Simulation summary

Compound	Symmetry	Method	Phonon contribution to the resistivity at T = 300 K along the best-conducting axis, including spin-orbit effects [μΩ·cm]	Electrical resistivity anisotropy ratio (max/min) including spin-orbit coupling	Phonon contribution to the resistivity at 77 K (Ziman formula, spin-orbit effects included) [μΩ·cm]	Phonon-limited temperature coefficient of resistivity α (300 K, SOC included) [% per K]	Drude relaxation time at 300 K with spin-orbit coupling [fs]	PBEsol plasma energy including spin-orbit coupling [eV]
La<sub>3</sub>Bi<sub>2</sub>Te<sub>3</sub>	P4/nmm	PBEsol	16.20	67.91	5.00	0.344	13.9	3.82